First-principles data

PBEsol gives Ta2ZrWC2 (P3m1) (remark: without LO-TO splitting) a top optical phonon of 660 cm-1.
PET-OMAD-S (machine-learned potential) gives Ca$_3$InPd$_4$ (Im$\bar{3}$m) a volume of 19.4 Å³/atom.
r2SCAN predicts that ordered In$_{0.5}$Sc$_{0.5}$BN$_2$ (I$\bar{4}$2m) has an energy of formation of -0.51 eV/atom.
MACE-MPA-0 (machine-learned potential) gives In2AlGa3As4Sb2 (Cm) a bulk modulus of 49 GPa.
PBEsol predicts that Ti$_2$TaSi$_2$ (P4/mbm) has a lowest optical phonon at the zone centre (negative if imaginary) of 88.56 cm⁻¹, a resistivity from phonons at 300 K (in the basal plane) of 19.11 μΩ cm, a resistivity from phonons at 300 K (along c) of 11.64 μΩ cm, an electron-phonon coupling constant λ of 0.187 and an electrons' mean free path at 300 K of 11.05 nm.
PBEsol predicts that gamma'-molybdenum monocarbide has a density of states within about 0.2 eV of the Fermi level of 0.346 states/eV per atom.
r²SCAN+D3(BJ)-ATM predicts that La$_4$N$_2$S$_3$ (C2/c) (+1.5% uniaxial strain parallel to [010]) has a mean electronic relative permittivity of 6.312 and a long-wavelength refractive index (mean over directions) of 2.512.
r2SCAN gives Hg2Zn3SSe4 (R3m) a volume of 24.6 Å³/atom.